Within HSE03, a (100)-oriented surface of RbBa₂TaO₅ (Immm) (t_film = 6.1 Å) is found to have a theoretical energy gap of 2.87 eV.
A (110)-oriented surface of ordered Sr₀.₅Ca₂.₅Zn₂ (P4/mmm) (t_film = 7.8 Å) was studied in r²SCAN, where its theoretical energy gap equals 0.00 eV.
Within HSE, the (001) surface of YRu4P2 (P42/mnm) (5.6 Å film) is found to have a theoretical energy gap of 0.00 eV.
CdZn₂S₂Se (P6₃mc) was studied in HSE, where its theoretical energy gap equals 2.41 eV.
Ag₂In (Pnma) was studied in HISS, where its theoretical energy gap equals 0.00 eV.
BeZn₃Se₄ (I-42m) was studied in HSEsol, where its theoretical energy gap equals 2.79 eV.
NbW₈ (I4/mmm) was studied in WC, where its theoretical energy gap equals 0.00 eV.
A sheet of LiH₂N (C2/c) (layer count 3) was studied in GW (G0W0@r2SCAN) (remark: doubtful), where its theoretical energy gap equals 5.85 eV.
Within r²SCAN, a (101)-oriented surface of Y₂RuF₂ (I4/mmm) (t_film = 13.5 Å) is found to have a theoretical energy gap of 0.00 eV.
PoBiBr (P3m1) was studied in HISS+SOC, where its theoretical energy gap equals 0.18 eV.
A (100)-oriented surface of ZrCoBC (P4/nmm) (t_film = 5.0 Å) was studied in HSE, where its theoretical energy gap equals 0.00 eV.
ScRuNiZn (F-43m) was studied in HISS, where its theoretical energy gap equals 0.00 eV.